First-principles data

| formula | symmetry | theory | result |
|---|---|---|---|
| LaNiPtAl2 | P4/nmm | DFT-r2SCAN | g(E_F) 0.71 per eV per atom |
| CaY2HfP4 | P2/m | DFT-r2SCAN | second-order elastic constant C46 18.3 GPa |
| C18H14O4 | P-1 | r2SCAN+rVV10 | conduction-band density-of-states effective mass 7.3 m0; 300 K effective density of conduction-band states N_C 5e+20 per cm³; ΔE to next CB 0.00 eV; hole effective mass 43 m0; valence-band density-of-states effective mass 20 m0; effective density of states for holes at T = 300 K 2.3e+21 per cm³ |
| CuAu7Al2 | I4/mmm | DFT-r2SCAN | C_abs/V of a small sphere in water (400–700 nm) 22 μm²/μm³; C_abs/V of a small sphere in water (700–1350 nm) 1.2 μm²/μm³ |